Simulation summary

- In-Zn-O in the amorphous phase (In:Zn at. ratio 5:1), In atom (bonded to 5 O; 3.98 Å from the defect) at an O vacancy holding one H (charge +1; as H on metal; the missing O was bonded to 3 In; nearest metals In at 1.9 Å, In at 2.0 Å, In at 2.1 Å, In at 3.6 Å and In at 3.7 Å): HSE06 on r²SCAN geometries (remark: such values missed their lab check, which had only other elements; a learned potential made the glass) ¹¹⁵In quadrupolar coupling constant C_Q 276 MHz
- In-Zn-O in the amorphous phase (In:Zn at. ratio 2:1), In atom (bonded to 5 O at 2.07 to 2.20 Å), undefected host, quenched structure no. 4: HSE06 on r²SCAN geometries (remark: such values missed their lab check, which had only other elements; a learned potential made the glass) ¹¹⁵In quadrupolar coupling constant C_Q 201 MHz
- amorphous In-Ga-Zn oxide (In:Ga:Zn = 1:4:1), In atom (bonded to 6 O at 2.10 to 2.47 Å), defect-free, quenched sample 8: DFT-r2SCAN (remark: such values missed their lab check, which had only other elements; a learned potential made the glass) ¹¹⁵In quadrupolar coupling constant C_Q 161 MHz, quadrupole asymmetry parameter η 0.27
- amorphous In-Ga oxide (In:Ga = 1:2), In atom (bonded to 6 O; 4.00 Å from the defect) at an O vacancy holding one H (charge -1; as H on metal; the missing O was bonded to 1 In and 2 Ga; nearest metals Ga at 1.8 Å, In at 2.1 Å, Ga at 2.4 Å, In at 3.0 Å and Ga at 3.6 Å): DFT-r2SCAN (remark: such values missed their lab check, which had only other elements; a learned potential made the glass; it may ionize in a larger cell; metals trap two of the electrons, and in HSE06 such forms are almost never as stable as charge +1) ¹¹⁵In quadrupolar coupling constant C_Q -201 MHz, quadrupole asymmetry parameter η 0.46
- amorphous In-Zn oxide (In:Zn = 1:3), In atom (bonded to 5 O; 3.97 Å from the defect) at an O vacancy (charge +2; the missing O was bonded to 4 Zn; nearest metals Zn at 1.5 Å, Zn at 1.9 Å, Zn at 2.8 Å, Zn at 2.9 Å and Zn at 3.0 Å): LAK on r²SCAN geometries (remark: such values missed their lab check, which had only other elements; a learned potential made the glass; includes a lasting rearrangement of the glass) ¹¹⁵In quadrupolar coupling constant C_Q 123 MHz
- a-InGaZnO (In:Ga:Zn = 3:1:1), In atom (bonded to 6 O; 3.76 Å from the defect) at interstitial H (charge -1; as a hydroxyl; nearest metals Ga at 2.5 Å, In at 2.7 Å, Ga at 2.7 Å, In at 2.9 Å and Ga at 3.1 Å): DFT-r2SCAN (remark: such values missed their lab check, which had only other elements; a learned potential made the glass; it may ionize in a larger cell; metals trap two of the electrons, and in HSE06 such forms are almost never as stable as charge +1; includes a lasting rearrangement of the glass) ¹¹⁵In quadrupolar coupling constant C_Q 100 MHz, quadrupole asymmetry parameter η 0.83
- a-InGaZnO (In:Ga:Zn = 3:2:1), In atom (bonded to 6 O; 3.85 Å from the defect) at an O vacancy holding one H (charge -1; as H on metal; the missing O was bonded to 1 In, 1 Ga and 1 Zn; nearest metals In at 1.9 Å, Ga at 2.0 Å, Zn at 2.4 Å, In at 2.5 Å and Ga at 3.0 Å): LAK on r²SCAN geometries (remark: such values missed their lab check, which had only other elements; a learned potential made the glass; it may ionize in a larger cell; metals trap two of the electrons, and in HSE06 such forms are almost never as stable as charge +1; includes a lasting rearrangement of the glass) ¹¹⁵In quadrupolar coupling constant C_Q -215 MHz
- a-InGaZnO (In:Ga:Zn = 3:1:2), In atom (bonded to 5 O and 1 H; to 6 O without the defect; 2.18 Å from the defect) at interstitial H (charge -1; as H on metal; nearest metals Zn at 1.7 Å, In at 1.9 Å, In at 2.2 Å, In at 2.8 Å and In at 3.2 Å): HSE06 on r²SCAN geometries (remark: such values missed their lab check, which had only other elements; a learned potential made the glass; usually not the lowest form at this charge) ¹¹⁵In quadrupolar coupling constant C_Q 306 MHz
- amorphous-phase In2O3, In atom (bonded to 6 O at 2.13 to 2.45 Å), undefected host, quenched structure no. 7: HSE06 on r²SCAN geometries (remark: such values missed their lab check, which had only other elements; a learned potential made the glass) ¹¹⁵In quadrupolar coupling constant C_Q -176 MHz
- In-Ga-O in the amorphous phase (In:Ga at. ratio 1:1), In atom (bonded to 5 O at 2.04 to 2.32 Å), undefected host, quenched structure no. 7: DFT-r2SCAN (remark: such values missed their lab check, which had only other elements; a learned potential made the glass) ¹¹⁵In quadrupolar coupling constant C_Q -412 MHz, quadrupole asymmetry parameter η 0.58
- a-InGaZnO (In:Ga:Zn = 10:1:1), In atom (bonded to 5 O; 3.62 Å from the defect) at an O vacancy (charge 0; the missing O was bonded to 3 In and 1 Ga; nearest metals Ga at 1.5 Å, In at 2.2 Å, In at 2.2 Å, In at 2.8 Å and In at 3.6 Å): LAK on r²SCAN geometries (remark: such values missed their lab check, which had only other elements; a learned potential made the glass; the structure isn't a minimum in HSE06; includes a lasting rearrangement of the glass) ¹¹⁵In quadrupolar coupling constant C_Q 157 MHz
- a-InGaZnO4 (cooling rate 3 K/ps), In atom (bonded to 6 O; 3.61 Å from the defect) at an O vacancy holding two H (charge 0; as two H on metals; the missing O was bonded to 2 In and 2 Zn; nearest metals In at 2.0 Å, Zn at 2.0 Å, Zn at 2.2 Å, In at 2.7 Å and Ga at 3.3 Å): DFT-r2SCAN (remark: such values missed their lab check, which had only other elements; a learned potential made the glass) ¹¹⁵In quadrupolar coupling constant C_Q -85 MHz, quadrupole asymmetry parameter η 0.83